Calculated properties

SiO₂(101) (α-cristobalite, 4.9 Si-H/nm²), reaction Si-H* + Ru(PhEt)(Et-chd) → Si-Ru(PhEt)(Et-chd·H)* (Ru(PhEt)(Et-chd) = (1-ethyl-1,4-cyclohexadiene)(ethylbenzene)ruthenium), 1.63 nm² supercell; optB88-vdW//r2SCAN+rVV10 (remark: not checked against measurements); ΔE_rxn (separated reactants → adsorbed products, surface annealed) -0.63 eV
amorphous HfO2 with 6.7 OH per nm², reaction [C8H17O3P]* + HfCl4 → Cl* + [C8H17O3P]HfCl3* at a full inhibitor layer of octylphosphonic acid (bound by OctPO3H2 + OH* → PC8H17O3* + H* + H2O; 5.0 per nm²), 1.19 nm² cell; rev-vdW-DF2//r2SCAN+rVV10 (remark: not checked against measurements; one patch of a glass that a learned potential made; the reference layer relaxed to a lower form); energy change of reaction from isolated reactants to adsorbed products 1.01 eV
clean W(110) surface, reaction Ta(NMe2)5 → Ta(NMe2)4* + NMe2* (Ta(NMe2)5 = pentakis(dimethylamido)tantalum) at a full inhibitor layer of aniline (bound by aniline → C6H6N* + ½ H2; 2.7 per nm²), less one molecule per cell,, 1.48 nm² supercell; r2SCAN+rVV10 (remark: not checked against measurements; a product has no bond to the surface, and might desorb); energy change of reaction from isolated reactants to adsorbed products -0.19 eV
clean TiN (100) facet, reaction C5HF6O2* + H2 → Hhfac + H* at a full inhibitor layer of hexafluoroacetylacetone (enol) (bound by Hhfac → C5HO2F6* + ½ H2; 2.8 per nm²), 1.78 nm² supercell; optB88-vdW//r2SCAN+rVV10 (remark: r2SCAN+rVV10 missed its lab check on layers' densities and losses; its electronic state is in doubt; other bonds change too); reaction energy including product desorption, relative to the separated reactants 2.76 eV
clean Cu(111) surface, reaction HfCl4 → HfCl3* + Cl* at a full inhibitor layer of isopropanol (bound by iPrOH → C3H7O* + ½ H2; 3.4 per nm²), 1.48 nm² supercell; r2SCAN+rVV10 (remark: not checked against measurements; includes a rearrangement of the surface; the inhibitors move aside, over an unknown barrier); energy change of reaction from isolated reactants to adsorbed products -2.18 eV
bare Ru(0001), reaction HfCl4 → HfCl4* (between the inhibitors) at a full inhibitor layer of (dimethylamino)dimethyl(octyl)silane (bound by SiMe2(nOct)(NMe2) → SiC12H28N* + ½ H2; 1.9 per nm²), less one molecule per cell,, 1.57 nm² cell; rev-vdW-DF2//r2SCAN+rVV10 (remark: not checked against measurements; the inhibitors move aside, over an unknown barrier; the reference layer relaxed to a lower form); energy change of reaction from isolated reactants to adsorbed products -2.61 eV